Calculated properties

bare Cu(111), reaction SiH2I2 → SiHI2* + H* at a full inhibitor layer of aniline (bound by aniline → C6H6N* + ½ H2; 5.4 per nm²), less one molecule per cell,, 1.48 nm² cell by r2SCAN+rVV10 → Bader charge of the reacting Cu atom at the transition state -0.06 e, Bader charge of the reacting Si atom at the transition state 1.31 e, Bader charge of the reacting H atom at the transition state -0.23 e